DFT results

1. niobium gallium carbide MAX phase in P6$_{3}$/mmc, #194, +0.8% strain applied along the [11-20] axis: PBEsol+DMFT largest persistent d-electron local moment in the paramagnet 0.088 μB, largest equal-time local magnetic moment of any d shell 1.695 μB, ratio of the quasiparticle effective mass to the band mass 1.080
2. Nb5Mn3 in P4/mmm: PET-OMat-S (machine-learned potential) lowest zone-center optical phonon frequency (negative if imaginary) 65.26 cm⁻¹
3. C6F8O4 in P-1, at 4.5 GPa: HSE06+D3(BJ) computed smallest direct gap 4.622 eV
4. NbTi$_{2}$Sb in Ama2, #40, (001) in-plane biaxial strain of -2.25%, no out-of-plane cell relaxation: LAK D(E) averaged from about 0.2 eV below to about 0.2 eV above E$_{F}$ 1.150 states/eV per atom
5. Au$_{4}$Pt$_{2}$Ca in I4/mmm, #139, -2.4% strain applied along the [110] axis: LDA computed band-gap energy 0.0 eV
6. MoNb$_{2}$Se$_{4}$Te$_{2}$ in P3m1, #156: OFR2 (remark: doubtful: it includes the strain energy of another functional's geometry) formation energy -0.7 eV atom⁻¹
7. Ni$_{3}$Pt$_{2}$Ru$_{3}$Mn$_{2}$ in P4/mmm, #123: PBEsol lowest zone-center optical phonon frequency (negative if imaginary) 59.80 cm⁻¹
8. Ni$_{4}$SrBa$_{3}$O$_{8}$ in Imm2, #44, -0.5% strain applied along the [001] axis: rigid-ion Morse (force field) (remark: doubtful: it relaxed to a cell whose proportions differ from the given one's by over 8%) energy difference ΔE with respect to the unstrained lattice 0.094 meV/atom, uniaxial stress (+ tensile, − compressive) -0.357 GPa
9. Pd$_{6}$MnTa in P4/mmm, #123: LDA formation energy -0.4 eV atom⁻¹
10. GeO2 in Fm-3m: PBEsol computed band-gap energy 0.0 eV; vs experiment: GeO2 (rutile, P42/mnm): band gap 4.68 eV
11. CO2 in Pa-3, at 1 GPa: rVV10 lowest zone-center optical phonon frequency (negative if imaginary) 84.67 cm⁻¹
12. TaNi6Ge in P4/mmm: LAK computed band-gap energy 0.0 eV
13. Al$_{3}$B$_{4}$N$_{6}$As in R3m, #160, +0.8% isotropic strain within the (0001) plane: r2SCAN (remark: doubtful: a label or description may not fit the structure that was computed) longest As–neighbour distance in the first coordination sphere 1.944 angstrom
14. Al$_{2}$Mn$_{2}$Ba in I4/mmm, #139, in the unit cell of BaMn$_{2}$Sn$_{2}$: PBEsol+DMFT largest persistent d-electron local moment in the paramagnet 3.639 μB, largest equal-time local magnetic moment of any d shell 3.751 μB
15. Pb4SSe2Te in R3m: r2SCAN-L formation energy -0.6 eV atom⁻¹
16. Ge$_{2}$Bi$_{2}$Se$_{5}$, sheet, biaxial strain ε$_{∥}$ = +1%: GW (G0W0 from PBEsol) (remark: doubtful: the cell may not be fully relaxed) computed smallest direct gap 1.011 eV
17. PbCu$_{2}$BeSe$_{4}$ in I-42m, #121: LDA computed band-gap energy 0.0 eV
18. C$_{10}$H$_{20}$MgO$_{12}$ in P-1, #2, pressurized to 0.5 GPa: HLE17 (remark: doubtful) hole conductivity effective mass (directional harmonic mean) 5.755 m0
19. LiAu$_{8}$ in I4/mmm, #139: r2SCAN D(E) averaged from about 0.2 eV below to about 0.2 eV above E$_{F}$ 0.272 states/eV per atom
20. SnPb$_{2}$S$_{3}$ in Pmmn, #59: LAK computed band-gap energy 1.0 eV
21. TaMo2Se6 in Cm, -0.8% biaxial strain in the (001) plane: r2SCAN+D3(BJ) D(E) averaged from about 0.2 eV below to about 0.2 eV above E$_{F}$ 0.378 states/eV per atom, energy difference ΔE with respect to the unstrained lattice 1.977 meV/atom, mean biaxial stress (tension positive) -1.772 GPa
22. Cd$_{2}$MgTe$_{3}$ in Cc, #9: PET-OMat-S (machine-learned potential) formation energy -0.6 eV atom⁻¹
23. SnGe$_{3}$Pb$_{6}$ in I-4m2, #119: r2SCAN V/N 35 Å³/atom
24. Cu$_{3}$Al$_{2}$Co$_{2}$ in I4mm, #107: PBEsol D(E) averaged from about 0.2 eV below to about 0.2 eV above E$_{F}$ 0.697 states/eV per atom, degree of spin polarisation around E$_{F}$ -33.28 %, max. atomic spin moment m$_{s}$ 1.347 μB
25. CdIn$_{6}$Sr$_{2}$ in P-3m1, #164: MACE-MPA-0 (machine-learned potential) V/N 29 Å³/atom
26. AgKO$_{2}$ in Pmmm, #47, -1% isotropic strain within the (001) plane: PBEsol electron effective mass m* 0.70 m0
27. GaAl$_{3}$Sr$_{2}$Se$_{8}$ in Pm, #6: N12 hole conductivity effective mass (directional harmonic mean) 0.704 m0
28. Ba$_{4}$GeTeIBr in P2/m, #10: HSE06 cell parameter a 8.542 angstrom, unit-cell edge length b 4.938 angstrom, unit-cell edge length c 8.657 angstrom, density 4.605 g/cm^3, avg. NN distance r$_{NN}$ 3.367 angstrom
29. lithium pertechnetate (LiTcO$_{4}$) in Cmcm, #63: HSE06 V/N 14 Å³/atom
30. Zn$_{4}$CoMn$_{5}$ in P4/mmm, #123: r2SCAN+rVV10 formation energy -0.2 eV atom⁻¹
31. Mn$_{6}$N in P-31m, #162: PBEsol D(E) averaged from about 0.2 eV below to about 0.2 eV above E$_{F}$ 1.067 states/eV per atom
32. LiNbO3-type ZnTiO3 in R3c, +1.5% shear strain between [0001] and [1-100]: vdW-DF computed band-gap energy 3.0 eV; vs experiment: unstrained ZnTiO3 (R-3): band gap 3.1 eV